Simulation summary

We ran r2SCAN meta-GGA on BiCuMg₃₀O₃₂ (space group P4/mmm, No. 123) and found that its mean Bader charge (Bi) is 1.83 e, its mean Bader charge (Cu) is 0.63 e, its mean Bader charge (Mg) is 1.74 e and its mean Bader charge (O) is -1.71 e. We ran r2SCAN meta-GGA on Y₅Pd₂Sn (space group I4/mcm, No. 140) and found that its formation energy is -0.7 eV per atom.